transition-state theory on rev-vdW-DF2//r2SCAN+rVV10 predicts that the reaction PhSH → SPh* + H* (by S-H scission; PhSH = benzenethiol) on amorphous Al2O3 with 7.2 OH per nm² (1.11 nm² cell, gas at 10 Pa) (remark: this method missed its lab check on sticking probabilities; one patch of a glass that a learned potential made; the slab has a lower form; with estimated vibrations) has a log10 of the rate constant of the reaction from the adsorbed state in s⁻¹ (250 °C) of 4.7.

transition-state theory on rev-vdW-DF2//r2SCAN+rVV10 predicts that the reaction Hf(NEtMe)4 → Hf(NEtMe)3* + NEtMe* (Hf(NEtMe)4 = tetrakis(ethylmethylamido)hafnium) on clean (111) facet of Cu (in-plane cell area 1.48 nm², pressure of the gas 10 Pa) (remark: this method missed its lab check on sticking probabilities) has a log10 of the rate constant of the reaction from the adsorbed state in s⁻¹ (250 °C) of 7.9.

transition-state theory on rev-vdW-DF2//r2SCAN+rVV10 predicts that the reaction O-H* + MoF6 → O-MoF5* + HF at a full inhibitor layer of acetic acid (bound by AcOH + OH* → C2H3O2* + H2O; 3.4 per nm²), less one molecule per cell, on a-SiO$_{2}$ (4.1 OH/nm²) (in-plane cell area 1.45 nm², pressure of the gas 10 Pa) (remark: not checked against measurements; one patch of a glass that a learned potential made; the slab has a lower form; with estimated vibrations) has a log10 of the rate constant of the reaction from the adsorbed state in s⁻¹ (400 °C) of 7.9.

transition-state theory on HSE06-D3(BJ)//r2SCAN+rVV10 gives the reaction Ru(C6H6)(chd·H)* + H2 → RuH(C6H6)* + chd·H2 on amorphous Si3N4 with 4.3 NH2 and 4.3 NH per nm², carrying the product of N-H* + Ru(C6H6)(chd) → N-Ru(C6H6)(chd·H)* (in-plane cell area 1.16 nm², pressure of the gas 10 Pa) (remark: not checked against measurements; a lower path may exist; a spin crossing wasn't calculated; its edge-sharing tetrahedra may be unusually reactive; one patch of a glass that a learned potential made; the precursor's own reaction is doubtful; the slab has a lower form; with estimated vibrations) a log10 of the rate constant of the reaction from the adsorbed state in s⁻¹ (250 °C) of 6.3.

transition-state theory on optB88-vdW//r2SCAN+rVV10 gives the reaction Hf(OtBu)4 → C16H35HfO4* + H* (by C-H scission; Hf(OtBu)4 = tetrakis(tert-butoxo)hafnium) at a full inhibitor layer of butylphosphonic acid (bound by BuPO3H2 → PC4H10O3* + ½ H2; 5.4 per nm²), less one molecule per cell, on clean (110) facet of W (in-plane cell area 1.48 nm², pressure of the gas 10 Pa) (remark: not checked against measurements; from a constrained structure, not a true saddle; the reference layer relaxed to a lower form; with estimated vibrations) a log10 of the rate constant of the reaction from the adsorbed state in s⁻¹ (250 °C) of -35.0.

transition-state theory on rev-vdW-DF2//r2SCAN+rVV10 predicts that the reaction HfCl4 → HfCl3* + Cl* at a full inhibitor layer of acetic acid (bound by AcOH → C2H3O2* + ½ H2; 7.6 per nm²) on clean (0001) facet of Ru (in-plane cell area 1.57 nm², pressure of the gas 10 Pa) (remark: not checked against measurements; the inhibitors move aside, over an unknown barrier; with estimated vibrations) has a log10 of the rate constant of the reaction from the adsorbed state in s⁻¹ (250 °C) of -7.0.

transition-state theory on HSE06-D3(BJ)//r2SCAN+rVV10 gives the reaction [C4H9S]* + Hf(OtBu)4 → OtBu* + [C4H9S]Hf(OtBu)3 (Hf(OtBu)4 = tetrakis(tert-butoxo)hafnium) at a full inhibitor layer of butanethiol (bound by BuSH + OH* → C4H9S* + H2O; 3.3 per nm²) on a-HfO$_{2}$ (6.7 OH/nm²) (in-plane cell area 1.19 nm², pressure of the gas 10 Pa) (remark: not checked against measurements; crowded by its periodic images; from a constrained structure, not a true saddle; one patch of a glass that a learned potential made; with estimated vibrations) a log10 of the rate constant of the reaction from the adsorbed state in s⁻¹ (250 °C) of -10.5.

transition-state theory on optB88-vdW//r2SCAN+rVV10 predicts that the reaction MoOF4 → MoOF3* + F* on a-Ta$_{2}$O$_{5}$ (4.7 OH/nm²) (in-plane cell area 1.27 nm², pressure of the gas 10 Pa) (remark: r2SCAN+rVV10 missed its lab check on sticking probabilities; includes a surface proton's move; one patch of a glass that a learned potential made; the slab has a lower form; with estimated vibrations) has a log10 of the rate constant of the reaction from the adsorbed state in s⁻¹ (250 °C) of 6.2.